{"formula": "β-phase Si₃N₄ (0001) surface with areal densities of 6.0 OH/nm² and 6.0 NH/nm²", "case": "band of the antisymmetric Si-N stretch of NH bonded to two Si (mixed with the Si-O stretch of OH bonded to Si; bend of OH bonded to Si; 11 modes per cell), in-plane cell area of 1.5 nm²", "xc": "DFT (PBEsol)", "average interatomic distance in the bonds that stretch [Å]": 1.730}
{"formula": "hydroxylated (101) face of α-cristobalite SiO₂ with 4.9 OH nm⁻² present as single silanols", "case": "band of the antisymmetric Hf-Cl stretch of Cl bonded to Hf (one mode per cell) at the reacting site after the step Hf-O-H* + HfCl4 → Hf-O-HfCl3* + HCl (earlier: HfCl4 binds at O-H and loses Cl as HCl, then H2O replaces the grafted group's Cl with OH, releasing HCl (three times)), in-plane cell area of 1.6 nm²", "xc": "rev-vdW-DF2", "remark": "the product may have lower forms", "average interatomic distance in the bonds that stretch [Å]": 2.411}
{"formula": "(110) surface of GaAs with one OH group bonded to each outermost gallium and one hydrogen atom to each outermost arsenic", "case": "band of the O-H stretch of hydrogen-bonded OH bonded to Ga (one mode per cell) at the reacting site after the step O-H* + MoO2Cl2 → O-MoO2Cl* + HCl, in-plane cell area of 1.4 nm²", "xc": "DFT (PBEsol)", "remark": "the product may have lower forms", "average interatomic distance in the bonds that stretch [Å]": 0.986}
{"formula": "bare Mo(110)", "case": "band of the C-O stretch of O bonded to C and two Mo (the highest in wavenumber of 3 such; one mode per cell) at the reacting site after the step Ru(dmbd)(CO)3 → Ru(dmbd)(CO)2* + CO* (dmbd = 2,3-dimethylbutadiene), 1.1 nm² cell", "xc": "rev-vdW-DF2", "remark": "the product may have lower forms", "average interatomic distance in the bonds that stretch [Å]": 1.285}
{"formula": "HfO₂(1̄11) (monoclinic, hydroxylated, terminal OH 2.3/nm², bridging OH 2.3/nm²)", "case": "band of the O-H stretch of hydrogen-bonded OH bonded to two Hf (one mode per cell) at the reacting site before the step O-H* + Ru(EtCp)(dmpd) → O-Ru(EtCp)* + Hdmpd (dmpd = 2,4-dimethylpentadienyl), in-plane cell area of 1.3 nm²", "xc": "rev-vdW-DF2", "average interatomic distance in the bonds that stretch [Å]": 1.012}
{"formula": "α-Al₂O₃(0001) (hydroxylated, bridging OH: 15.3 nm⁻²)", "case": "band of the Al-O stretch of OH bonded to two Al and Ru (one mode per cell) at the reacting site after the step O-H* + RuCp2 → O-Ru(C5H5)* + CpH, in-plane cell area of 1.4 nm²", "xc": "DFT (PBEsol)", "remark": "the product may have lower forms", "average interatomic distance in the bonds that stretch [Å]": 1.844}
{"formula": "adsorbate-free Ru(0001)", "case": "band of the C-C stretch of CH bonded to two C and Ru (mixed with the bend of CH bonded to two C and Ru; the highest in wavenumber of 4 such; one mode per cell) at the reacting site after the step C5H5* → C5H4* + H* (earlier: Cp is adsorbed alone), in-plane cell area of 1.0 nm²", "xc": "rev-vdW-DF2", "remark": "the product may have lower forms", "average interatomic distance in the bonds that stretch [Å]": 1.425}
{"formula": "anatase TiO₂(001) covered with terminal (on-top) OH at 4.7 per nm²", "case": "band of the O-H stretch of hydrogen-bonded OH bonded to Ti (the lower in wavenumber of 2 such; 2 modes per cell), in-plane cell area of 1.3 nm²", "xc": "r²SCAN+rVV10", "remark": "the real surface's full reconstruction is left out", "average interatomic distance in the bonds that stretch [Å]": 1.002, "Cartesian harmonic force constant k coupling the two atoms along their bond [eV/Å²]": 30.7, "H···O H-bond distance [Å]": 1.57}
{"formula": "bare Ta(110)", "case": "band of the C-C stretch of CH bonded to two C and Ru (the lower in wavenumber of 2 such; one mode per cell) at the reacting site after the step RuCp2 → Ru(C5H5)* + C5H5*, 1.2 nm² cell", "xc": "rev-vdW-DF2", "remark": "the product may have lower forms", "average interatomic distance in the bonds that stretch [Å]": 1.428}
{"formula": "NH₂/H-terminated Si(100)-(2×1) (one of each per dimer, all NH₂ on the same side of the dimer row)", "case": "band of the Si-H stretch of SiH bonded to three Si (one mode per cell) at the reacting site before the step N-H* + Hf(NEtMe)4 → N-Hf(NEtMe)3* + HNEtMe, in-plane cell area of 1.2 nm²", "xc": "DFT (PBEsol)", "average interatomic distance in the bonds that stretch [Å]": 1.512}
{"formula": "(101̄0) surface of AlN with one OH group bonded to each outermost aluminum and one hydrogen atom to each outermost nitrogen", "case": "band of the O-H stretch of weakly hydrogen-bonded OH bonded to Al (3 modes per cell) at the reacting site before the step O-H* + Hf(NMe2)4 → O-Hf(NMe2)3* + HNMe2, in-plane cell area of 0.9 nm²", "xc": "r²SCAN+rVV10", "average interatomic distance in the bonds that stretch [Å]": 0.965, "Cartesian harmonic force constant k coupling the two atoms along their bond [eV/Å²]": 48.5, "H···O H-bond distance [Å]": 2.35}
{"formula": "amorphous InGaZnO4 with 6.9 OH per nm²", "case": "band of the Hf-O stretch of OH bonded to Hf and In (mixed with the In-O stretch of OH bonded to Hf and In; one mode per cell) at the reacting site after the step O-HfCl3* + H2O → O-HfCl2(OH)* + HCl (earlier: HfCl4 binds at O-H and loses Cl as HCl), 1.2 nm² cell", "xc": "rev-vdW-DF2", "remark": "one small patch, and a learned potential made the glass; other bonds also changed, which the equation doesn't show; the product may have lower forms", "average interatomic distance in the bonds that stretch [Å]": 2.173}
{"formula": "Ir(111) with fcc-site O at one-quarter-monolayer coverage in a (2×2) arrangement", "case": "band of the symmetric Ir-O stretch of O bonded to two Ir and Ru (one mode per cell) at the reacting site after the step RuCp2 → Ru(C5H5)* + C5H5*, in-plane cell area of 1.0 nm²", "xc": "rev-vdW-DF2", "remark": "the product may have lower forms", "average interatomic distance in the bonds that stretch [Å]": 2.108}
{"formula": "clean Si₀.₂₅Ge₀.₇₅(001) (2 × 1)", "case": "band of the antisymmetric As-H stretch of AsH2 bonded to Si (one mode per cell) at the reacting site after the step AsH3(g) → AsH2* + H* (at the two atoms of one dimer (bare Si and bare Si)), in-plane cell area of 2.5 nm²", "xc": "rev-vdW-DF2", "remark": "the product may have lower forms", "average interatomic distance in the bonds that stretch [Å]": 1.540}
{"formula": "adsorbate-free Al(111)", "case": "band of the C-C stretch of CH bonded to two C and Ru (the lower in wavenumber of 2 such; one mode per cell) at the reacting site after the step RuCp2 → Ru(C5H5)* + C5H5*, in-plane cell area of 1.1 nm²", "xc": "DFT (PBEsol)", "remark": "the product may have lower forms", "average interatomic distance in the bonds that stretch [Å]": 1.432}
{"formula": "adsorbate-free TiN(100)", "case": "band of the antisymmetric Si-C stretch of CH3 bonded to Si (mixed with the rock of CH3 bonded to Si; the lower in wavenumber of 2 such; 2 modes per cell) at the reacting site after the step SiMe3Cl → SiMe3* + Cl*, in-plane cell area of 1.2 nm²", "xc": "rev-vdW-DF2", "remark": "the product may have lower forms", "average interatomic distance in the bonds that stretch [Å]": 1.892}
{"formula": "adsorbate-free Rh(111)", "case": "band of the O-C stretch of CH3 bonded to O (one mode per cell) at the reacting site before the step OMe* → O* + CH3* (earlier: OMe is adsorbed alone), in-plane cell area of 1.0 nm²", "xc": "DFT (PBEsol)", "average interatomic distance in the bonds that stretch [Å]": 1.426}
{"formula": "2×1-reconstructed (100) face of germanium with one hydrogen atom chemisorbed on every dimer atom", "case": "band of the Ge-Si stretch of Si bonded to three C and Ge (one mode per cell) at the reacting site after the step Ge-H* + SiMe3(NMe2) → Ge-SiMe3* + HNMe2, in-plane cell area of 1.3 nm²", "xc": "DFT (PBEsol)", "remark": "the product may have lower forms", "average interatomic distance in the bonds that stretch [Å]": 2.410}